DFT results

compound & symmetry & case & method & average volume per atom [Å^3/atom] \\
\hline
Sc2Ge2Te5 & P-3m1 & +1.2% biaxial strain in the (0001) plane & rev-vdW-DF2 & 29.0 \\